compound	symmetry	system	method	remark	isotropic ⁶⁹Ga hyperfine coupling a [MHz]	axial ⁶⁹Ga hyperfine coupling b (A∥ = a + 2b) [MHz]
wurtzite GaN	P63mc	Al on Ga's site next to Ca on Ga's site, charge 0, spin 1/2, about C1 symmetry, nucleus: Ga with 4 N at 1.92 to 1.98 Å, 1.98 Å from the atom with the most spin	DFT-HSE06	the isotropic part lacks core polarization	-83.3	-2.02
beta-gallium oxide	C2/m, no. 12	tungsten substituting for gallium, charge +1, spin 1, on the Ga site with 6 O at a mean 2.00 Å, about C1 symmetry, nucleus: Ga with 6 O at 1.91 to 2.14 Å, 3.16 Å from the atom with the most spin	r²SCAN on HSE06 geometries	the isotropic part lacks core polarization; in a test radical the isotropic part was over 25% off the all-electron value	95.3	1.30